{"compound": "hydroxylated wurtzite ZnO(0001), with 5.6 bridging OH per nm²", "system": "surface Zn atom (bonded to 4 O; 1.3 Å below the adsorbate-free surface's top heavy atom) beside the adsorbed product of the step O-H* + GaCl3 → O-GaCl2* + HCl, coverage 0.92 per nm²", "method": "r2SCAN+rVV10", "remark": "the slab has an unscreened polarization field; the product may have lower forms", "smallest bonded Zn–O distance [Å]": 1.97, "distance from Zn to its farthest bonded O neighbor [Å]": 2.10}